Calculated properties

With RPBE, we obtain for substitutional Cr in cubic elemental tantalum (#229) (remark: it's magnetic in only some functionals) a m_loc(Cr defect), sign relative to the total moment of the cell of 0.00 μ_B. With DFT-PBEsol, we obtain for a Cr atom occupying a Ni lattice site in orthorhombic nickel monosilicide (#62) (remark: it's magnetic in only some functionals) a m_loc(Cr defect), sign relative to the total moment of the cell of 0.00 μ_B. With DFT-PBEsol, we obtain for substitutional Cr in cubic columbium (#229) (remark: it's magnetic in only some functionals) a m_loc(Cr defect), sign relative to the total moment of the cell of 0.00 μ_B.